With HSE06-D3(BJ)//r²SCAN+rVV10, we obtain for the etch step (*N)2(*NH)SiCl + HF(g) + H2O(g) → (*N)2(*NH)SiF + HCl(g) + H2O(g) (HF replacing Cl, with H2O as the proton's relay) on (0001) face of beta-Si₃N₄ carrying 6.0 NH₂ and 6.0 NH groups per square nanometer (1.50 nm² surface cell) a calculated E_g of the thin slab before reaction, surface states included of 4.36 eV, a pre-reaction highest occupied energy level of the slab with respect to vacuum of -5.13 eV, a LUMO level of the slab before the etch step (E_vac = 0) of -0.77 eV, a calculated thin-slab band gap including surface states after the reaction step and removal of any gaseous product of 4.37 eV, a top of the slab's occupied states relative to vacuum at the end of the step, with any evolved gas removed of -5.13 eV and a vacuum-aligned lowest unoccupied level of the product slab, free of gaseous products of -0.77 eV.
With r²SCAN+rVV10, we obtain for the etch step (*Si)2SiH2 → the surface without it + SiH2(g) (SiH2 leaving; once the site has reacted with 1 H2) on Si(100)-(2×1), with one H on each dimer atom (1.18 nm² cell) (remark: its k-points omit Γ, so the gap may be too wide) a calculated E_g of the thin slab before reaction, surface states included of 1.75 eV and a calculated thin-slab band gap including surface states after the reaction step and removal of any gaseous product of 1.01 eV.